We ran r2SCAN on BiY<sub>3</sub>O<sub>6</sub> (space group #148) and found that its mean atomic volume is 14.9 Å^3/atom.
When MgBe3Te4 (space group I-42m) is calculated with r²SCAN+rVV10, the mean atomic volume is 25.0 Å^3/atom.